iron(IV) fluoride (#18)
functional: r²SCAN+U
formation energy: -2.07 eV atom⁻¹

orthorhombic sodium perchlorate (#63)
functional: r²SCAN+rVV10
ρ: 2.66 g/cc
E_compound − E_competing phases: 49 meV/atom
cohesion energy: 3.02 eV atom⁻¹
measured: density 2.499 g/cm³, cohesive energy 2.818 eV per atom